At the HSE06+D3 level, monoclinic ReMoVSe5Te (space group Cm, #8) ([010], [100] shear strain component = +1.8%) shows a mean NN distance of 2.486 angstrom, a shortest bond length from Re to its first coordination sphere of 2.478 angstrom and a longest Re bond length in the first coordination shell of 2.488 angstrom.
According to r²SCAN, trigonal Mn2Ru5Co (space group P3m1, #156) (fixed Mn2Fe5Co cell) has a mean NN distance of 2.333 angstrom and an average nearest-neighbor distance at the 12-coordinate Ru site of 2.445 angstrom.
According to GGA-PBEsol, hexagonal HfSe (space group P6_3/mmc, #194) (fixed TiSe cell) has a mean NN distance of 2.572 angstrom and an average nearest-neighbor distance at the 6-coordinate Hf site of 2.572 angstrom.
According to r²SCAN, cubic ordered Hf3Sn0.5Si0.5 (space group Pm-3, #200) (fixed Hf6WSi cell) has a mean NN distance of 2.760 angstrom and an average nearest-neighbor distance at the 12-coordinate Sn site of 3.035 angstrom.